Calculated properties

* Bi2Ge3O9 [No. 176]: revPBE+D3 formation energy -1.5 eV/atom
* rutile-type iridium oxide: HSE06+D3 lattice constant a 4.463 Å, lattice constant c 3.132 Å [measured: a = 4.49, c = 3.14 Å (rutile)]
* α-copper(I) azide: optB88-vdW volume 13 Å³/atom
* hexagonal chromium disilicide: HSE06+D3 lattice constant a 4.290 Å, lattice constant c 6.203 Å [measured: a = 4.42 Å (γ hP9)]